Computed values

With hybrid DFT (HSE06), we obtain for SnZrCl6 (R-3) (+1.6% uniaxial strain along [0001], other dimensions held) a computed band gap E_g of 3.26 eV. With DFT-PBEsol, we obtain for W₆MoTa (Cmmm) a bulk modulus of 305 GPa. Calculations on LaBaO₂Cl (P4mm) with DFT-PBEsol yield a total (electronic + ionic) dielectric constant of 10.2. With AM05, we obtain for Sb3Al2AsN2P2 (Cm) (on the lattice of In3Al2AsN2P2) an average DOS within approximately ±0.2 eV of the Fermi level of 0.274 states/eV per atom.